DFT results

Cu3Au in P6_3/mmc, neutral copper-on-gold antisite, 24 atoms per supercell by HSE06 hybrid DFT (remark: doubtful) -> density of states within about 0.4 eV of the Fermi level 0.256 states/eV per atom
Ag3MgCa4 in P4/mmm, lithium at the silver position (site 2 of 3), 1/12 substitution by r2SCAN+D3(BJ) -> density of states within about 0.4 eV of the Fermi level 0.704 states/eV per atom
Al3Ga4MgBa2 in C222, germanium at the gallium position (site 3 of 3), 1/12 substitution by r2SCAN meta-GGA -> density of states within about 0.4 eV of the Fermi level 0.270 states/eV per atom
InRuZrSc in P4mm, hafnium at the scandium position, 1/8 substitution by DFT (PBEsol) (remark: doubtful) -> net spin moment of the cell 0.240 μB, largest spin moment on one atom 0.018 μB
Ti4BiSb3 in R3 by DFT (PBEsol) -> formation energy -0.48 eV per atom
In2Au5Pd in Pbam, neutral palladium vacancy defect, 32-atom supercell, referenced to the pure elements by PET-OMAD-S (machine-learned potential) -> formation energy 0.80 eV
Ti2PbO5 in Pmmn, (100) facet, slab thickness = 9.3 Å by HSE12s -> computed smallest direct gap 4.260 eV
In4K4AsP3 in P1 by BEEF-vdW -> hole mass (harmonic mean over directions) 0.912 m_e
Fe2Ga2S5 in P-3m1, sheet, 1 layer by DFT-LDA (remark: not the ground state) -> computed band gap 0.00 eV
CrTiC2 in P6_3/mmc by DFT-LDA -> density of states within about 0.4 eV of the Fermi level 0.246 states/eV per atom
Co5Se8 in I-4m2 by mBEEF -> density of states within about 0.4 eV of the Fermi level 0.481 states/eV per atom
Rh3PtAl4 in P4/mmm, (110) surface, 10.4 Å film by PET-MAD-S 1.6 (machine-learned potential) -> surface energy 1.69 J/m²